Simulation summary

PtHg5 in P-62m; DFT-PBEsol; average DOS within approximately ±0.2 eV of the Fermi level 0.335 states/eV per atom
monoclinic benzene (C6H6) in P21/c, +3% biaxial strain in the (001) plane; r²SCAN+D3(BJ); computed minimum direct band gap 4.585 eV
Zn₂MgCaSe₄ in Amm2, No. 38; DFT-HSE06; cell volume per atom 28.1 Å³ per atom
Au₂Sr₂PAs in P-6m2, No. 187, +2.4% uniaxial strain along [11-20]; DFT-r2SCAN; mean transverse normal strain -0.620 %
AgH₂OCl in Pmma, No. 51; DFT-PBEsol; median photon energy of the optical transitions 8.178 eV
TlGaRu₄Sc₂ in P4/mmm, No. 123; vdW-DF2; ΔH_f -0.18 eV/atom
TaCu₃S₃Te in R3m, No. 160, -2% uniaxial strain along [1-100]; MACE-MPA-0 (machine-learned potential); cell volume per atom 22.6 Å³ per atom
ScAl3S4F4 in P3m1, on the lattice of Al3GaS4F4; GAM (remark: doubtful); m_h* (harmonic average over directions) 3.212 m_e